First-principles data

a Si dangling bond (backed by three O) with added OH near the interface of SiO2 on Si(110) (4.3 Å into the amorphous SiO2 from interface 2) was studied in r2SCAN meta-GGA (remark: one site in one model; shallow levels aren't counted; a lower structure may be missing), where its most stable charge state over the full Si bandgap equals 0.00 e.